Calculated properties

According to r²SCAN, Cd2Hg2ZnS5 (R3m) has a density of 5.789 g/cm³, a mean distance to the nearest neighbour of 2.484 Å, a lattice constant a of 4.092 Å, a lattice constant c of 50.53 Å and a mean distance from the S site to its 4 nearest neighbours of 2.515 Å.
According to GGA-PBEsol, Mn3PtC (P-4m2) has a density of 10.97 g/cm³, a mean distance to the nearest neighbour of 2.062 Å, a lattice constant a of 3.830 Å, a lattice constant c of 3.836 Å and a mean distance from the C site to its 6 nearest neighbours of 1.918 Å.
According to GGA-PBEsol, RbNa2CuO2 (I4mm) has a density of 3.640 g/cm³, a mean distance to the nearest neighbour of 2.146 Å, a lattice constant a of 4.459 Å and a mean distance from the Rb site to its 13 nearest neighbours of 3.231 Å.
According to r²SCAN, CuSiAsSe (R3m) has a density of 4.934 g/cm³, a mean distance to the nearest neighbour of 2.302 Å, a lattice constant a of 3.871 Å, a lattice constant c of 19.10 Å and a mean distance from the Si site to its 4 nearest neighbours of 2.397 Å.
According to r2SCAN+D3(BJ), NSe2O (P-1) has a density of 4.015 g/cm³, a mean distance to the nearest neighbour of 1.711 Å, a lattice constant a of 4.164 Å, a lattice constant b of 7.879 Å and a mean distance from the Se site to its first shell of neighbours of 1.730 Å.
At the r²SCAN level, CaIn4Zn2 (I4/mmm) shows a density of 6.351 g/cm³, a mean distance to the nearest neighbour of 2.835 Å, a lattice constant a of 8.078 Å, a lattice constant c of 5.050 Å and a mean distance from the In site to its 11 nearest neighbours of 3.171 Å.
According to r2SCAN+D3(BJ), AsO2 (Im-3m) has a density of 5.298 g/cm³, a mean distance to the nearest neighbour of 1.826 Å and a mean distance from the As site to its 2 nearest neighbours of 1.826 Å.
According to r²SCAN, Ag2LaYSe4 (P2/m) has a density of 6.257 g/cm³, a mean distance to the nearest neighbour of 2.907 Å, a lattice constant a of 6.851 Å, a lattice constant b of 4.270 Å, a lattice constant c of 7.415 Å and a β of the conventional cell of 111.7 °.
At the r²SCAN level, Hf5Au (P4/mmm) shows a density of 14.11 g/cm³, a mean distance to the nearest neighbour of 3.047 Å, a lattice constant a of 3.179 Å, a lattice constant c of 12.68 Å and a mean distance from the Au site to its 12 nearest neighbours of 3.034 Å.
According to r²SCAN, Ag (Fm-3m) (under biaxial strain of +0.75% in the (110) plane) has a density of 10.28 g/cm³, a mean distance to the nearest neighbour of 2.881 Å, a shortest distance from Ag to its first shell of neighbours of 2.881 Å, a longest distance from Ag to its first shell of neighbours of 2.924 Å and a strain normal to the (110) plane of -0.751 %. As measured, unstrained Ag (cubic close-packed, Fm-3m) has a density of 10.5 g/cm³.
At the r2SCAN+rVV10 level, ZrSSe (C2/m) shows a density of 4.466 g/cm³, a mean distance to the nearest neighbour of 2.608 Å, a lattice constant a of 12.61 Å, a lattice constant b of 3.731 Å, a lattice constant c of 6.462 Å and a β of the conventional cell of 98.37 °.
According to HSE, Sr3Zn3Bi2AsH3 (R3) has a density of 6.174 g/cm³, a mean distance to the nearest neighbour of 2.161 Å, a lattice constant a of 7.675 Å, a lattice constant c of 15.10 Å, a mean distance from Bi to its 3 nearest neighbours of 2.747 Å and a mean distance from As to its 3 nearest neighbours of 2.481 Å.
According to r²SCAN, CaCuAgSi2 (I-4m2) has a density of 5.057 g/cm³, a mean distance to the nearest neighbour of 2.556 Å, a lattice constant a of 4.146 Å, a lattice constant c of 10.23 Å and a mean distance from the Cu site to its 4 nearest neighbours of 2.502 Å.
According to r²SCAN, ZnHgSe2 (Cmmm) has a density of 6.438 g/cm³, a mean distance to the nearest neighbour of 2.506 Å, a lattice constant a of 9.834 Å, a lattice constant b of 10.66 Å, a lattice constant c of 4.172 Å and a mean distance from Hg to its 4 nearest neighbours of 2.672 Å.
According to r²SCAN, Ca2CdZnTe2Se2 (Pmm2) has a density of 4.129 g/cm³, a mean distance to the nearest neighbour of 2.683 Å, a lattice constant a of 4.430 Å, a lattice constant b of 9.237 Å, a lattice constant c of 6.595 Å and a mean distance from the Ca site to its 4 nearest neighbours of 2.927 Å.
According to r²SCAN, Zr2Cu3In2 (R-3m) has a density of 7.747 g/cm³, a mean distance to the nearest neighbour of 2.716 Å, a lattice constant a of 4.462 Å, a lattice constant c of 22.47 Å and a mean distance from the Cu site to its first shell of neighbours of 2.905 Å.
According to r²SCAN, Zn6HgSe3Te4 (R3m) has a density of 5.900 g/cm³, a mean distance to the nearest neighbour of 2.557 Å, a lattice constant a of 4.231 Å, a lattice constant c of 72.98 Å and a mean distance from the Zn site to its 4 nearest neighbours of 2.579 Å.
At the r²SCAN level, CaScSeS (R3m) shows a density of 3.815 g/cm³, a mean distance to the nearest neighbour of 2.716 Å, a lattice constant a of 3.890 Å, a lattice constant c of 19.54 Å and a mean distance from the Sc site to its 6 nearest neighbours of 2.707 Å.
According to r2SCAN+D3(BJ), GaSbSSe2 (P3m1) has a density of 5.420 g/cm³, a mean distance to the nearest neighbour of 2.636 Å, a lattice constant a of 3.808 Å, a lattice constant c of 9.308 Å and a mean distance from the Ga site to its 6 nearest neighbours of 2.606 Å.
At the r²SCAN level, LaNi2PO (Cmcm) shows a density of 7.334 g/cm³, a mean distance to the nearest neighbour of 2.247 Å, a lattice constant a of 3.644 Å, a lattice constant b of 11.38 Å, a lattice constant c of 6.622 Å and a mean distance from the O site to its 2 nearest neighbours of 2.151 Å.
According to r²SCAN, KInGe (P-6m2) has a density of 3.847 g/cm³, a mean distance to the nearest neighbour of 3.009 Å, a lattice constant a of 4.529 Å, a lattice constant c of 5.503 Å and a mean distance from the In site to its 3 nearest neighbours of 2.615 Å.
According to GGA-PBEsol, Sc6NiPd2Zn3 (Cmmm) has a density of 5.885 g/cm³, a mean distance to the nearest neighbour of 2.790 Å, a lattice constant a of 4.621 Å, a lattice constant b of 13.87 Å, a lattice constant c of 6.496 Å and a mean distance from Pd to its 8 nearest neighbours of 2.808 Å.
At the r²SCAN level, Ta3NbAs4 (C2) shows a density of 11.16 g/cm³, a mean distance to the nearest neighbour of 2.612 Å, a lattice constant a of 4.875 Å, a lattice constant b of 11.71 Å, a lattice constant c of 4.875 Å and a β of the conventional cell of 90.08 °.
At the r²SCAN level, TiNiCuAl (F-43m) (under biaxial strain of +0.5% in the (001) plane) shows a density of 6.323 g/cm³, a mean distance to the nearest neighbour of 2.562 Å, a shortest distance from Cu to its first shell of neighbours of 2.562 Å, a longest distance from Cu to its first shell of neighbours of 2.562 Å and a strain normal to the (001) plane of -0.634 %.
At the r²SCAN level, InGa5BP7 (R3m) shows a density of 4.141 g/cm³, a mean distance to the nearest neighbour of 2.293 Å, a lattice constant a of 3.816 Å, a lattice constant c of 65.92 Å and a mean distance from the P site to its first shell of neighbours of 2.345 Å.
At the r²SCAN level, Ti6Al2O (Fm-3m) shows a density of 4.394 g/cm³, a mean distance to the nearest neighbour of 2.282 Å, a lattice constant a of 8.142 Å and a mean distance from the O site to its 6 nearest neighbours of 2.112 Å.
According to r2SCAN+D3(BJ), AsSeI (P21/m) has a density of 5.103 g/cm³, a mean distance to the nearest neighbour of 2.644 Å, a lattice constant a of 6.810 Å, a lattice constant b of 3.912 Å, a lattice constant c of 6.868 Å and a β of the conventional cell of 92.81 °.
According to r²SCAN, KTaO2 (P63/mmc) has a density of 8.351 g/cm³, a mean distance to the nearest neighbour of 2.267 Å, a lattice constant a of 2.992 Å, a lattice constant c of 12.93 Å and a mean distance from the K site to its 6 nearest neighbours of 2.599 Å.
According to r²SCAN, BNbO4 (F-43m) (under biaxial strain of +2% in the (001) plane) has a density of 2.514 g/cm³, a mean distance to the nearest neighbour of 1.528 Å, a shortest distance from O to its first shell of neighbours of 1.466 Å, a longest distance from O to its first shell of neighbours of 1.466 Å and a strain normal to the (001) plane of -2.861 %. In the lab, unstrained BNbO4 (zircon type, I41/amd) shows a density of 5.27 g/cm³ (X-ray density).
According to r²SCAN, Pt2FePd5 (I4/mmm) has a density of 13.76 g/cm³, a mean distance to the nearest neighbour of 2.749 Å, a lattice constant a of 5.499 Å, a lattice constant c of 7.810 Å, a mean distance from Pd to its 12 nearest neighbours of 2.753 Å and a mean distance from Fe to its 12 nearest neighbours of 2.753 Å.
At the GGA-PBEsol level, Y3Ru2Ga (P4/mmm) shows a density of 7.448 g/cm³, a mean distance to the nearest neighbour of 2.924 Å, a lattice constant a of 3.425 Å, a lattice constant c of 10.23 Å and a mean distance from the Ga site to its 14 nearest neighbours of 3.211 Å.
At the r²SCAN level, YScGe2 (Pm) shows a density of 5.522 g/cm³, a mean distance to the nearest neighbour of 2.758 Å, a mean distance from Sc to its 7 nearest neighbours of 2.954 Å and a mean distance from Y to its 7 nearest neighbours of 2.961 Å.